## As4S3Se3, sheet
DFT-PBE results
remark: doubtful
E_vac − E_CBM: 4.71 eV

## Li3ScGa2S6, 2D sheet
DFT-HSE06 results
E_vac − E_CBM: 4.07 eV

## ZrTiSn2Se8, sheet, on the lattice of ZrTiSn2S8
DFT-HSE06 results
E_vac − E_CBM: 4.94 eV

## Ge2S3Se, sheet
r2SCAN+rVV10 results
remark: doubtful
E_vac − E_CBM: 5.67 eV

## ordered In0.5Ga0.5S, 2D sheet
HSE06@PBE results
remark: doubtful
E_vac − E_CBM: 3.76 eV

## ordered WS0.5Se1.5, 2D sheet
DFT-r2SCAN results
remark: doubtful
E_vac − E_CBM: 3.91 eV

## TlGaTe2 (thallium gallium ditelluride), 2D sheet, in-plane uniaxial ε = -1.5%, ⊥ shortest lattice translation
DFT-PBE results
remark: doubtful
E_vac − E_CBM: 4.02 eV

## SnGe5Te3Se3, 2D sheet
HSEsol results
remark: doubtful
E_vac − E_CBM: 3.52 eV

## HfSnSeS3, sheet, +0.8% uniaxial strain in its plane, at right angles to a shortest lattice vector
DFT-HSE06 results
E_vac − E_CBM: 6.09 eV

## SnSe2 (stannic selenide), 2D sheet, biaxial strain ε_∥ = +1.2%
HSE06@PBE results
E_vac − E_CBM: 5.17 eV

## ordered GeS0.5Se0.5, 2D sheet
HSE06@PBE results
E_vac − E_CBM: 3.01 eV

## Sb3GaSe4Te2, 2D sheet, biaxial strain ε_∥ = -0.5%
HSE06@PBE results
remark: doubtful
E_vac − E_CBM: 4.53 eV

## V2O5 (divanadium pentoxide), 2D sheet, uniaxially strained by +1.5% along a shortest lattice vector
DFT-r2SCAN results
E_vac − E_CBM: 6.69 eV

## As2Te3 (diarsenic tritelluride), 2D sheet
DFT-PBEsol results
E_vac − E_CBM: 3.72 eV

## InTe (indium(II) telluride), 2D sheet
PBE+D3(BJ) results
E_vac − E_CBM: 3.85 eV

## ZrSSe, 2D sheet
optB86b-vdW results
remark: doubtful
E_vac − E_CBM: 5.32 eV